DFT results

crystal & space group & system & theory & result \\
\hline
AgZn2AlTe4 & I-42m, tetragonal & - & G₀W₀@HSE06 & excess of the least direct gap over the band gap by G0W0 from HSE06 0.00 eV \\
Li4P2O7 & P-1 & gap: G0W0, wavelength: 150, thickness: 500 & an independent-particle absorption spectrum (r2SCAN, shifted to G0W0's gap) & calculated height of the onset of absorption above the band gap 0.76 eV; refractive index at 150 nm 1.61; birefringence at 150 nm 0.014 \\